Simulation summary

We ran PET-OMAD-S (machine-learned potential) on a neutral vacant Mo site (VMo) in MoNbS₂Se₂ [P6̄m2] (24-atom simulation cell, with respect to the elemental phases) (remark: doubtful: it includes the strain energy of another functional's geometry) and found that its defect formation energy is 6.3 eV.
When the neutral O interstitial (Oᵢ) in calcium hafnium arsenide (CaHfAs₂) [R3̄m] (-0.5% biaxial strain in the (0001) plane (cubic {111}), 28-atom supercell, referenced to the pure elements) is calculated with PBEsol, the defect formation energy is -2.0 eV.
When a neutral Se interstitial in spinel CdCr2Se4 [Fd-3m] (28-atom cell, from the pure elements) is calculated with PBEsol, the defect formation energy is 1.7 eV.
When neutral antisite Sr on the Mg sublattice (SrMg) in LiSr₄Mg intermetallic [I422] (24-atom simulation cell, with respect to the elemental phases) is calculated with PBE (remark: doubtful: it includes the strain energy of another functional's geometry), the defect formation energy is 0.8 eV.
We ran vdW-DF2 on neutral antisite Ag on the Cu sublattice (AgCu) in Li₄AgCuBi₂ intermetallic [R3m] (32-atom simulation cell, with respect to the elemental phases) (remark: doubtful: it includes the strain energy of another functional's geometry) and found that its defect formation energy is 0.0 eV.
When a neutral vacant Ta site (VTa) in tantalum niobium carbide (TaNbC) [P3m1] (27-atom simulation cell, with respect to the elemental phases) is calculated with PET-OMat-S (machine-learned potential), the defect formation energy is 4.3 eV.
When neutral antisite In on the As sublattice (InAs) (next to 2 Al and 2 Ga) in indium gallium aluminum arsenide (In₂GaAlAs₄) [Pmm2] (32-atom simulation cell, with respect to the elemental phases) is calculated with PET-OMat-S+D3(BJ) (machine-learned potential), the defect formation energy is 2.6 eV.
We ran SevenNet-l3i5 (machine-learned potential) on a neutral vacant Ta site (VTa) (site 1 of 2) in tantalum tungsten molybdenum phosphide (Ta₂WMoP₄) [Amm2] (24-atom simulation cell, with respect to the elemental phases) and found that its defect formation energy is 2.5 eV.
When neutral antisite Ag on the Nb sublattice (AgNb) (site 1 of 2) in Nb₃Ag intermetallic [P2/m] (32-atom simulation cell, Nb-rich chemical potentials) is calculated with r2SCAN, the defect formation energy is 0.3 eV.
We ran PET-OMat-S (machine-learned potential) on a neutral vacant Nb site (VNb) (6-fold site) in Nb₂S₃Te [P3m1] (24-atom simulation cell, with respect to the elemental phases) (remark: doubtful: it includes the strain energy of another functional's geometry) and found that its defect formation energy is 5.7 eV.
We ran r2SCAN on neutral antisite Bi on the Sb sublattice (BiSb) in yttrium bismuth antimonide (Y₄Bi₃Sb) [Pm3̄m] (32-atom simulation cell, with respect to the elemental phases) and found that its defect formation energy is 0.5 eV.
When the neutral O interstitial (Oᵢ) in MgCu₂ Laves phase (24-atom simulation cell, Mg-rich chemical potentials) is calculated with r2SCAN (remark: doubtful), the defect formation energy is -2.2 eV.